Calculated properties

Ni₇Ge₈ [P2/m] by r2SCAN → electrons per atom (filled shells, Ni 3d) 8.9, band centre from the Fermi level (filled shells, Ni 3d) -2.45 eV, electrons per atom (filled shells, Ge 4s) 1.5, band centre from the Fermi level (filled shells, Ge 4s) -9.08 eV, electrons per atom (filled shells, Ge 4p) 2.8, band centre from the Fermi level (filled shells, Ge 4p) -4.19 eV
Y₈CuIn₃ [P6₃mc] by r2SCAN → electrons per atom (filled shells, Y 4d) 2.0, band centre from the Fermi level (filled shells, Y 4d) -1.56 eV, electrons per atom (filled shells, Cu 3d) 9.6, band centre from the Fermi level (filled shells, Cu 3d) -3.39 eV, electrons per atom (filled shells, In 5s) 1.2, band centre from the Fermi level (filled shells, In 5s) -5.89 eV
Sr₄LaIn₅ [P4/mmm] by r2SCAN → electrons per atom (filled shells, In 5p) 2.5, band centre from the Fermi level (filled shells, In 5p) -1.26 eV
SrBi2 [P21/m] by r²SCAN+rVV10 → electrons per atom (filled shells, Bi 6s) 1.9, band centre from the Fermi level (filled shells, Bi 6s) -11.00 eV, electrons per atom (filled shells, Bi 6p) 3.7, band centre from the Fermi level (filled shells, Bi 6p) -2.55 eV